Computed values

1. Bi5SbSe3Te6, isolated sheet: HSE (remark: doubtful) electron affinity 4.63 eV
2. NbO2 (niobium(IV) oxide) in P21/c, (001) surface plane, film 5.1 angstroms in thickness: GGA-PBEsol electron affinity 4.18 eV
3. Li2BaSrSb2 in P-3m1, (11-20) surface, 4.8 Å film: r2SCAN+D3(BJ)-ATM electron affinity 2.14 eV
4. In2Ga2AlSb5 in I-4m2, (100) surface, 8.9 Å film: HSE12s electron affinity 3.81 eV
5. ScSeS in C2/m, (110) surface plane, film 14.5 angstroms in thickness: DFT-LDA electron affinity 3.70 eV
6. RbKNaSb in F-43m, (110) surface plane, film 14.4 angstroms in thickness: WC electron affinity 1.84 eV
7. Li2PdI6, Na replacing Li (NaLi) in a sheet, 1 of 8 replaced: TM electron affinity 5.31 eV
8. InGaBP3 in Cm, (010) surface, 5.5 Å film: DFT-LDA electron affinity 5.10 eV
9. LiTl2TiCl6, (10-10) thin film, thickness t ≈ 12 Å (ordered-cell indices), I substitution at the outermost Cl sites: r²SCAN electron affinity 4.19 eV
10. SrZnOTe in Cmc21, (100) surface plane, film 4.2 angstroms in thickness: GGA-PBEsol electron affinity 2.83 eV
11. LiH2N, isolated sheet: HSE12s electron affinity 1.14 eV
12. In4GaP4As in Imm2, (100) surface plane, film 8.2 angstroms in thickness: TM electron affinity 3.93 eV
13. Li4UO5 in I4/m, (110) surface, 18.9 Å film: sX-LDA electron affinity 3.06 eV
14. Al2SbBi in I-42d, (110) surface plane, film 4.4 angstroms in thickness: r²SCAN electron affinity 3.56 eV
15. MgBe2Zn2S5 in R3m, (11-20) surface plane, film 7.3 angstroms in thickness: r²SCAN electron affinity 2.83 eV
16. SbS2 in C2/m, isolated sheet, 1L nanosheet: TM electron affinity 3.32 eV
17. SrMn2F6 in P-31m, (10-11) surface plane, film 14.0 angstroms in thickness: optB88-vdW electron affinity 2.47 eV
18. BaIrPtO6 in P312, (11-20) surface plane, film 10.6 angstroms in thickness: HSE electron affinity 4.93 eV
19. ScNbN2 in P63/mmc, (11-20) surface plane, film 7.6 angstroms in thickness: HISS (remark: doubtful: the k-points may have missed a band edge, or a crossing of bands) electron affinity 3.13 eV
20. InAlTe3 in Cc, (010) surface, 19.3 Å film: GGA-PBEsol electron affinity 4.21 eV
21. ordered Sn0.25Ge0.75 in Pmm2, (110) surface plane, 10.6 Å thick hydrogen-passivated film: HSE12s (remark: doubtful: this k-mesh is coarse for a metal) electron affinity 3.46 eV
22. NaP (sodium monophosphide), (001) thin film, approx. thickness 10 Å, Cs instead of the outermost Na: GGA-PBEsol electron affinity 0.80 eV
23. BaSn5Te6 in C2/m, (010) surface plane, film 20.4 angstroms in thickness: r2SCAN+SOC electron affinity 4.43 eV
24. Sn3GeS4Se4 in Pm, isolated sheet, number of layers: 2: HSEsol electron affinity 5.29 eV
25. Mg2VI6 in C2/m, isolated sheet, number of layers: 2: HSE12 electron affinity 2.41 eV
26. Ba2VO4 in I4/mmm, (001) surface plane, film 6.6 angstroms in thickness: MS0 electron affinity 0.72 eV
27. CaSb2F12 in P-1, isolated sheet, number of layers: 2: r2SCAN+rVV10 electron affinity 5.25 eV
28. GaSF, isolated sheet: BLYP electron affinity 4.26 eV
29. ZnInNO in Pmc21, (010) surface plane, film 11.6 angstroms in thickness: TM electron affinity 5.12 eV
30. CaAl2Se4, (100) thin film, thickness t ≈ 7 Å (ordered-cell indices), Te substitution at the outermost Se sites: r²SCAN electron affinity 3.25 eV
31. SrPb2Te3 in P-3m1, (11-20) surface, 11.5 Å film: HSE electron affinity 3.32 eV
32. Ca2MnBr6, S substituting for Br (next to 2 Ca and 1 Mn) in a sheet, 1 in 18: GGA-PBEsol (remark: doubtful) electron affinity 5.41 eV